First-principles data

Ti2VS6 (P-1, #2) by r2SCAN+rVV10 → calculated bandgap 0.00 eV
TlCeCr2O8 (C2/m, #12) by r2SCAN+U → calculated Eg^dir 0.27 eV, calculated Eg^SOC 0.22 eV
Cs2TaCl6 (Fm-3m, #225) by r2SCAN+rVV10 → VB effective density of states at 300 K 7.9e+20 per cm³
Mg5Au4Al4 (I4/m) by r2SCAN → free-carrier plasma frequency 5.75 eV, RMS Fermi velocity 8.75 ×10⁵ m/s, ρ0λ product 13.9 ×10⁻¹⁶ Ω m², ħω_p,min 5.22 eV, plasma frequency along the direction where it is highest 6.69 eV, ρλ along the most favorable axis 11.3 ×10⁻¹⁶ Ω m²
C16H16Cl4N2O6U (P-1, #2) by r2SCAN+rVV10 → number of electrons in occupied 5f states per U atom 2.7, uranium 5f band centre (filled states only, valence band top at zero) -1.51 eV, number of electrons in occupied 2p states per C atom 2.7, carbon 2p band centre (filled states only, valence band top at zero) -4.79 eV, number of electrons in occupied 2p states per O atom 4.5, oxygen 2p band centre (filled states only, valence band top at zero) -3.08 eV
Cs2AgHgF6 (I4/mmm, #139) by HSE06 → calculated Eg^dir 2.30 eV, calculated Eg^SOC 2.21 eV
Ca2Rh3Ir2B4 (Fmmm, #69) by r2SCAN → σ_abs/V for a small spherical nanoparticle in water at λ = 400–700 nm 17 μm²/μm³, σ_abs/V for a small spherical nanoparticle in water at λ = 700–1350 nm 4.6 μm²/μm³
La8P3NSe4 (R-3m, #166) by r2SCAN+rVV10 → real part of the dielectric constant at a wavelength of 633 nm 4.1, ε2 at 633 nm 0.92
Y2MgPt3Si4 (P-4m2, #115) by r2SCAN → elastic constant C11 208 GPa, elastic constant C12 79.0 GPa, elastic constant C13 122 GPa, elastic constant C33 207 GPa, elastic constant C44 67.7 GPa, elastic constant C66 54.5 GPa
Y2ScAs2 (P4/mbm) by r2SCAN → σ_abs/V for a small spherical nanoparticle in water at λ = 400–700 nm 12 μm²/μm³, σ_abs/V for a small spherical nanoparticle in water at λ = 700–1350 nm 5.6 μm²/μm³
YNiCuAl (R3m, #160) by r2SCAN → density of electronic states at εF 0.56 per eV per atom
Yb4Mn2Sn5 (C2/m, #12) by r2SCAN → calculated Eg^SOC 0.00 eV
CuCd3Br8 (C2/m, #12) by r2SCAN+rVV10 shifted to the HSE06 gap → n(589 nm) nearly ⊥ bc 2.11, refractive index (589 nm, 26° from c) 2.28, index of refraction at 589 nm along a principal axis tilted 26° from b 2.34
C26H30O10 (P-1, #2) by r2SCAN+rVV10 → formation enthalpy -0.32 eV/atom
dolomite-type SrSn(BO3)2 by r2SCAN → electric field gradient Vzz at B 2.76 ×10²¹ V/m², ηQ(B) 0.00, size of the B NMR quadrupolar coupling CQ 2.71 MHz, highest B NQR frequency 1.35 MHz, electric field gradient Vzz at O 7.68 ×10²¹ V/m², ηQ(O) 0.95
YPS (Pnma, #62) by r2SCAN → elastic constant C44 44.4 GPa, elastic constant C55 44.8 GPa, elastic constant C66 49.8 GPa